First-principles data

We ran PBEsol ΔSCF on HSE06 geometries on a Ga atom (bonded to 3 O at 1.83 to 1.92 Å and 1 N at 1.91 Å; bonded to the added N; 0.5 Å into the amorphous InGaZn4O7 from the interface) at an O vacancy with added NH (charge 0; 1.2 Å into the amorphous InGaZn4O7 from the interface) in a stack of bilayer of a-HfO2 on top of a-InGaZn4O7 (remark: atoms' shifts narrowly missed their lab check; one small model of the interface) and found that its core-level Ga 2p binding-energy shift (relative to the same atom without the defect) is -0.14 eV, its initial-state part of the Ga 2p shift (relative to the same atom without the defect) is 0.00 eV and its final-state (screening) part of the Ga 2p shift (relative to the same atom without the defect) is -0.14 eV.